Simulation summary

Crystal  Symmetry  Theory  Computed energy gap [eV]
BaMg3La2  #123  sX-LDA  0.00